First-principles data

LDA predicts that Ag2 C2 N2 O1 S1 (Pm) has a bulk modulus of 20 GPa. LDA predicts that Ag1 Hg2 In1 Te4 (I-42m) has a bulk modulus of 48 GPa. HSE06+D3(BJ) gives Nb1 S1 Se3 W1 (P3m1) a bulk modulus of 67 GPa. PBEsol gives CaScCu2Pb2 (P-3m1) a bulk modulus of 57 GPa. LDA+U predicts that Cd1 Mg2 S4 Zn1 (I-4) has a bulk modulus of 68 GPa. PBEsol gives YPtInAl4 (P4/mmm) a bulk modulus of 97 GPa. PBEsol gives Cs1 H6 Ir1 Sr1 (F-43m) a bulk modulus of 33 GPa. PBEsol gives Ca1 Mg1 O8 S2 (R-3) a bulk modulus of 66 GPa. PET-OMat-S (machine-learned potential) gives Ir4 P4 S3 Te1 (R3) a bulk modulus of 175 GPa. PET-OMat-S (machine-learned potential) predicts that Au4 Cu1 In1 (C2/m) has a bulk modulus of 117 GPa. HSE06 predicts that Ti3PbB (Pm-3m) has a bulk modulus of 140 GPa. PBEsol gives C1 N2 Nb2 Zr1 (Imm2) a bulk modulus of 295 GPa. SevenNet-0 (machine-learned potential) gives Ba2Mg3O5 (Immm) a bulk modulus of 93 GPa. PBEsol predicts that Na1 O6 Pb2 Sc1 (R3) has a bulk modulus of 110 GPa. EAM (force field) predicts that Cu2 Ti1 (P6/mmm) has a bulk modulus of 103 GPa. MACE-MPA-0+D3(BJ) (machine-learned potential) predicts that Ba2GeSiN4 (I-4) has a bulk modulus of 114 GPa.